DFT results

## CoAuCu2In8 [I4/mmm]
r²SCAN results
electronic DOS in a window of about ±0.4 eV centered on the Fermi energy: 0.454 states/eV per atom

## BiI2 [#12]
PBEsol+D3 results
volume: 36.9 Å³ per atom

## SbNS2Cl6 [#71], at a pressure of 8 GPa
LDA (VWN) results
calculated Eg (direct): 0.824 eV

## ScGeNO2 [I212121]
r²SCAN results
formation energy per atom: -1.95 eV atom⁻¹

## ordered La2GeS0.5Se0.5 [#65], at a pressure of 2 GPa
PBEsol results
electronic DOS in a window of about ±0.2 eV centered on the Fermi energy: 0.310 states/eV per atom

## ordered Cs0.5K0.5CaP [#99]
LDA+SOC results
harmonic average of the effective mass of holes over crystal directions: 0.638 m_0
shear modulus (VRH average): 9.16 GPa
Young's modulus (Voigt–Reuss–Hill average): 24.77 GPa
elastic modulus C11: 54.53 GPa
elastic modulus C12: 8.63 GPa

## Au7Pt [I4/mmm]
r²SCAN results
density ρ: 18.98 g/cc
mean nearest-neighbour distance: 2.868 Å
unit-cell edge length a: 4.154 Å
Pt-site bond length averaged over the 12 nearest neighbours: 2.886 Å

## Cr3FeCo4 [#139], biaxial ε∥ = -1.5%, (001) plane
PBEsol results
remark: doubtful
unit-cell edge length a: 3.408 Å
cell length c: 14.10 Å
density ρ: 9.072 g/cc
mean nearest-neighbour distance: 2.410 Å
d_min(Cr–first shell): 2.410 Å
longest Cr bond length in the first coordination shell: 2.478 Å

## ScZrSnN [#187]
MACE-MPA-0 (machine-learned potential) results
elastic modulus C44: 76.80 GPa
Poisson's ratio (Voigt–Reuss–Hill average): 0.263
longitudinal acoustic velocity (polycrystalline average): 5.976 km s⁻¹
speed of sound (shear waves, polycrystal): 3.390 km s⁻¹
elastic Debye temperature θD: 434.0 K

## SbGaO2Se [P4mm], -0.75% biaxial strain in the (001) plane
HSE06 results
calculated Eg (direct): 2.775 eV
50th-percentile optical transition energy: 5.675 eV
elastic strain energy: 1.605 meV per atom
average in-plane stress (σxx + σyy)/2 (tensile > 0): -1.920 GPa

## RhCo4 [I4/m]
BEEF-vdW results
electronic DOS in a window of about ±0.2 eV centered on the Fermi energy: 1.160 states/eV per atom
spin polarization ratio near the Fermi energy: -71.08 %
max. atomic spin moment ms: 1.734 μB

## WP2 [C2/m]
PBEsol results
electronic DOS in a window of about ±0.2 eV centered on the Fermi energy: 0.274 states/eV per atom

## PtPdV6Si4 [Pm]
r2SCAN+rVV10 results
electronic DOS in a window of about ±0.4 eV centered on the Fermi energy: 0.657 states/eV per atom

## LaZn3Al [I4mm], at 4 GPa
r²SCAN results
unit-cell edge length a: 4.276 Å
cell length c: 10.28 Å
density ρ: 6.394 g/cc
mean nearest-neighbour distance: 2.645 Å
d_min(Al–first shell): 2.472 Å
longest Al bond length in the first coordination shell: 2.532 Å

## ordered Hf0.25Zr0.75P [#164]
PET-OMat-S (machine-learned potential) results
volume: 18.5 Å³ per atom

## Ca2Ni4AgSb3 [#115]
HSE06 results
electronic DOS in a window of about ±0.2 eV centered on the Fermi energy: 0.406 states/eV per atom

## YRuPd [Imma]
PET-OMat-S (machine-learned potential) results
shear modulus (VRH average): 49.44 GPa
Young's modulus (Voigt–Reuss–Hill average): 132.1 GPa
Poisson's ratio (Voigt–Reuss–Hill average): 0.335
longitudinal acoustic velocity (polycrystalline average): 4.732 km s⁻¹
speed of sound (shear waves, polycrystal): 2.355 km s⁻¹
elastic Debye temperature θD: 298.0 K

## Cr8Co6PdPt [#10]
PBEsol results
bulk elastic modulus: 219 GPa

## BaLuAgS3 [Cmcm]
r²SCAN results
unit-cell edge length a: 4.080 Å
b lattice parameter: 13.69 Å
cell length c: 10.22 Å
density ρ: 6.007 g/cc
mean nearest-neighbour distance: 2.638 Å
d_min(Ag–first shell): 2.481 Å

## EuSrTi2O6 [I-42m], -1.5% biaxial strain in the (001) plane
PBEsol results
net magnetic moment μ: 0.68 μB per atom

## Pt5Cu3 [#123]
optB88-vdW results
electronic DOS in a window of about ±0.2 eV centered on the Fermi energy: 1.240 states/eV per atom

## Hf2Se3 [#12]
HSE06 results
volume: 22.3 Å³ per atom

## MoNbCN [P4/mmm]
PET-OMat-S (machine-learned potential) results
formation energy per atom: -0.34 eV atom⁻¹

## L12 TiPt3 [#221]
PBEsol results
remark: doubtful
electronic DOS in a window of about ±0.2 eV centered on the Fermi energy: 0.453 states/eV per atom